LDA gives KMgCuSe2 (P2/c, no. 13) a theoretical band gap of 1.90 eV.

HSE06+D3(BJ) predicts that AsN2F5 (Immm, no. 71) has a formation energy of -1.58 eV per atom.

TASK gives FeOCl-type titanium nitride bromide a theoretical smallest direct gap of 1.076 eV.

PET-OMat-S (machine-learned potential) gives SrLiSi (P6_3/mmc, no. 194) a shear modulus (Hill average) of 19.83 GPa, a Young's modulus (Hill average) of 48.82 GPa, an elastic constant C11 of 64.19 GPa, an elastic constant C12 of 14.55 GPa, an elastic constant C13 of 20.80 GPa and an elastic constant C33 of 37.41 GPa.